{"compound": "oxidation by H2O2 in water of the Ge–Si bond in SiGe under native oxide (modeled as a Ge(OSiH3)(SiH3)2-SiH3 cluster)", "system": "3 further explicit waters, etchant at 1 mol/L, multistep oxidation", "method": "PBE0-D3(BJ)/SMD//B3LYP-D4", "remark": "this method missed its lab check", "ΔG(separated reactants → reactant complex) at 25 °C [kJ mol⁻¹]": 26.7, "IM1 Gibbs energy minus the sum of the isolated reactant Gibbs energies (bond unbroken, T = 25 °C) [kJ mol⁻¹]": 69.8, "relative Gibbs free energy of intermediate 2 at 25 °C (bond broken and not replaced, separated reactants = 0) [kJ mol⁻¹]": 65.8, "Gibbs energy of the third transition state relative to the separated reactants (Ge-O forms, O-O breaks and 2 H transfers, 25 °C) [kJ/mol]": 98.1, "Gibbs free energy change from the separated reactants to the product complex at 25 °C [kJ mol⁻¹]": -401.3}